Calculated properties

Within DD-PBE0 on HSE06 geometries, a Mo interstitial defect in 4H-SiC (4H polytype, charge +3, spin 3/2, about C3v symmetry, nucleus: Si with 4 C at 1.76 to 2.06 Å and 1 Mo at 2.27 Å, 2.27 Å from the atom with the most spin, mean of 3 alike) (remark: the ground state is unsure) is found to have a net spin on the atom (in its Voronoi cell) of 0.058 electrons. an N vacancy with added F near the interface of SiO2 on the polar faces of GaN (5.9 Å into the GaN from interface 2, the N face, (000-1), of GaN against SiO2) was studied in DFT-HSE06 (remark: one site in one model; this method missed its lab check), where its isotropic Ga-69 hyperfine coupling of the atom with the most spin (charge state +1) equals 1890.8 MHz.